First-principles data

Crystal; Case; Method; Remark; Result
alpha-quartz silicon dioxide; H–O complex (H_i–O_i), most stable configuration of each charge state; HSE; "the supercell may bias an open shell's anisotropy; not checked against measurements"; "defect level E(0/-1) − E_v, hydrostatic strain with ΔV/V₀ = -1.5% 2.772 eV; defect level E(0/-1) − E_v, hydrostatic strain with ΔV/V₀ = +1.5% 2.772 eV; (0/-1) charge transition level above the VBM at -2% biaxial strain in the (001) plane 2.726 eV; (0/-1) charge transition level above the VBM at +2% biaxial strain in the (001) plane 2.834 eV; CTL (0/-1) from the valence band edge at -1% strain, [100] uniaxial loading, most favourable orientation 2.738 eV; CTL (0/-1) from the valence band edge at +1% strain, [100] uniaxial loading, most favourable orientation 2.763 eV"
lone F ad-atom on W(110); -; transition-state theory on r2SCAN+rVV10; "this method missed its lab check on barriers; only a scale, as the barrier is under 3 kT"; "hopping rate per path in the easiest direction at 25 °C 9.7e+11 s⁻¹; hopping rate per path in the easiest direction at 100 °C 1.2e+12 s⁻¹; hopping rate per path in the easiest direction at 250 °C 1.5e+12 s⁻¹; hopping rate per path in the easiest direction at 400 °C 1.7e+12 s⁻¹"
dissociation of adsorbed CCHCO into adsorbed CCHC and O on Ir(211); -; r2SCAN+rVV10//rev-vdW-DF2; not checked against measurements; ΔE of reaction with adsorbates at infinite separation -0.22 eV
gas-phase ligand exchange RhCp(CO)2 + AlCl3 → RhCl(CO)2 + AlCpCl2; -; transition-state theory with Eckart tunneling on PW6B95-D3(BJ)//ωB97X-D3(BJ); "not checked against measurements; in ωB97M-V at 300 °C it's limited by the products' separation, so only an upper bound"; "log10 of the high-pressure-limit rate constant (cm³ molecule⁻¹ s⁻¹) at 100 °C -28.0; log10 of the high-pressure-limit rate constant (cm³ molecule⁻¹ s⁻¹) at 200 °C -23.8; log10 of the high-pressure-limit rate constant (cm³ molecule⁻¹ s⁻¹) at 300 °C -21.0; log10 of the high-pressure-limit rate constant (cm³ molecule⁻¹ s⁻¹) at 400 °C -19.1"
4H-silicon carbide; C–O complex (CSi–OC), 4H, q = +2, Si site (4 × C at 1.88–1.89 Å) + C site (4 × Si at 1.88–1.90 Å); r²SCAN; -; "Q_C (Bader, single atom at r = 1.4 Å from the defect centre) 0.01 e; q_Bader(C) averaged over 3 atoms 2.1 Å from the defect center -1.80 e; q_Bader(Si) averaged over 3 atoms 2.5 Å from the defect center 2.81 e; q_Bader(C) averaged over 2 atoms 3.2 Å from the defect center -2.71 e; q_Bader(C) averaged over 2 atoms 3.7 Å from the defect center -2.73 e; q_Bader(Si) averaged over 3 atoms 3.9 Å from the defect center 2.71 e"
gas-phase dissociative ionization e⁻ + AsH2(NHMe) → AsH(NHMe)⁺ + H + 2 e⁻; -; B2GP-PLYP-D3(BJ)//ωB97X-D3(BJ); not checked against measurements; thermochemical threshold E_th(0 K) 9.75 eV
ZrO2 (polar orthorhombic Pca2₁) doped with Gd on 6.25% of the cation sublattice and charge-balanced by vacancies on 1.56% of O sites; cell relaxed to zero stress, single Zr30Gd2O63 SQS, lowest-energy polarization inversion path found with no imposed uniformity, 32 f.u.; HSE06 on r2SCAN+rVV10 geometries; 4f levels left out; calculated electronic band gap (at the transition state) 5.4 eV
gaseous (CF3CO)2O⁻; doublet, anion of: trifluoroacetic anhydride; ωB97X-D3(BJ); -; "lowest Hirshfeld spin population on a single F atom 0.00; highest F Hirshfeld spin population 0.03; lowest Hirshfeld spin population on a single C atom 0.00; highest C Hirshfeld spin population 0.46; lowest Hirshfeld spin population on a single O atom 0.01; highest O Hirshfeld spin population 0.34"